crystal  symmetry  functional  result
YScS  #59  DFT (r2SCAN)  mean Bader basin volume (Y) 27.1 Å³; mean Bader basin volume (Sc) 17.0 Å³; mean Bader basin volume (S) 26.2 Å³
La2CuTe4  #11  r2SCAN+rVV10  mean Bader basin volume (La) 23.1 Å³; mean Bader basin volume (Cu) 15.1 Å³; mean Bader basin volume (Te) 37.4 Å³
Sc2GeP  R-3m  DFT (r2SCAN)  mean Bader basin volume (Sc) 11.2 Å³; mean Bader basin volume (Ge) 30.0 Å³; mean Bader basin volume (P) 26.8 Å³
SrPdAuGa2  #129  DFT (r2SCAN)  mean Bader basin volume (Sr) 18.6 Å³; mean Bader basin volume (Pd) 24.7 Å³; mean Bader basin volume (Au) 25.2 Å³; mean Bader basin volume (Ga) 17.5 Å³
ordered CaGa1.5Al2.5  #115  DFT (r2SCAN)  mean Bader basin volume (Ca) 14.9 Å³; mean Bader basin volume (Ga) 25.9 Å³; mean Bader basin volume (Al) 19.1 Å³
MgRh3In2  P4/mmm  DFT (r2SCAN)  mean Bader basin volume (Mg) 5.3 Å³; mean Bader basin volume (Rh) 20.1 Å³; mean Bader basin volume (In) 14.8 Å³
Sr2Pt2Ga  #71  DFT (r2SCAN)  mean Bader basin volume (Sr) 19.4 Å³; mean Bader basin volume (Pt) 29.3 Å³; mean Bader basin volume (Ga) 21.2 Å³
Ta3Ga7  #12  DFT (r2SCAN)  mean Bader basin volume (Ta) 16.4 Å³; mean Bader basin volume (Ga) 15.6 Å³
YbHf2H7  I4mm  DFT (r2SCAN)  mean Bader basin volume (Yb) 13.8 Å³; mean Bader basin volume (Hf) 13.4 Å³; mean Bader basin volume (H) 6.4 Å³
ordered AgInTe0.5Se1.5  #5  r2SCAN+rVV10  mean Bader basin volume (Ag) 24.3 Å³; mean Bader basin volume (In) 22.1 Å³; mean Bader basin volume (Te) 40.5 Å³; mean Bader basin volume (Se) 32.9 Å³
C20H36N2O4  #2  r2SCAN+rVV10  mean Bader basin volume (C) 8.2 Å³; mean Bader basin volume (H) 6.4 Å³; mean Bader basin volume (O) 17.6 Å³; mean Bader basin volume (N) 14.0 Å³
Nb2CAs MAX phase  P63/mmc  DFT (r2SCAN)  mean Bader basin volume (Nb) 12.5 Å³; mean Bader basin volume (C) 12.0 Å³; mean Bader basin volume (As) 20.5 Å³
La3Al2VO9  C2/m  r2SCAN+U  mean Bader basin volume (La) 17.1 Å³; mean Bader basin volume (Al) 3.0 Å³; mean Bader basin volume (V) 7.2 Å³; mean Bader basin volume (O) 11.6 Å³
CrPd15Sb4  #123  DFT (r2SCAN)  mean Bader basin volume (Cr) 11.3 Å³; mean Bader basin volume (Pd) 16.0 Å³; mean Bader basin volume (Sb) 17.1 Å³
Ti2AlB2  #127  DFT (r2SCAN)  mean Bader basin volume (Ti) 9.4 Å³; mean Bader basin volume (Al) 8.4 Å³; mean Bader basin volume (B) 14.2 Å³
Y2Rh2Si3  #63  DFT (r2SCAN)  mean Bader basin volume (Y) 14.5 Å³; mean Bader basin volume (Rh) 19.3 Å³; mean Bader basin volume (Si) 18.4 Å³
Hf2Te3  C2/m  r2SCAN+rVV10  mean Bader basin volume (Hf) 15.7 Å³; mean Bader basin volume (Te) 35.3 Å³
Mn2NbGa  #123  DFT (r2SCAN)  mean Bader basin volume (Mn) 14.0 Å³; mean Bader basin volume (Nb) 16.0 Å³; mean Bader basin volume (Ga) 16.8 Å³
Fe2As2O7·2H2O  #14  r2SCAN+U  mean Bader basin volume (Fe) 9.9 Å³; mean Bader basin volume (H) 2.1 Å³; mean Bader basin volume (As) 7.8 Å³; mean Bader basin volume (O) 15.3 Å³
NbCoB3  #63  DFT (r2SCAN)  mean Bader basin volume (Nb) 10.8 Å³; mean Bader basin volume (Co) 9.6 Å³; mean Bader basin volume (B) 7.6 Å³
TlBBr3  #14  r2SCAN+rVV10  mean Bader basin volume (Tl) 30.6 Å³; mean Bader basin volume (B) 5.6 Å³; mean Bader basin volume (Br) 33.0 Å³
Cs2CaCdI6  P-3m1  r2SCAN+rVV10  mean Bader basin volume (Cs) 43.1 Å³; mean Bader basin volume (Ca) 13.9 Å³; mean Bader basin volume (Cd) 18.4 Å³; mean Bader basin volume (I) 51.6 Å³
Nd5Co21B4  #191  DFT (r2SCAN)  mean Bader basin volume (Nd) 17.5 Å³; mean Bader basin volume (Co) 12.9 Å³; mean Bader basin volume (B) 8.4 Å³
OsC6N4H8Cl4  P-1  r2SCAN+rVV10  mean Bader basin volume (Os) 13.2 Å³; mean Bader basin volume (C) 10.3 Å³; mean Bader basin volume (N) 11.0 Å³; mean Bader basin volume (H) 5.1 Å³; mean Bader basin volume (Cl) 29.4 Å³